First-principles data

SrAg2GeS4 (Pmn2_1), +3% biaxial strain in the (100) plane, other dimensions held by HSE06 => theoretical smallest direct gap 2.582 eV, energy relative to the unstrained cell 9.207 meV/atom, mean in-plane stress, positive in tension 1.993 GPa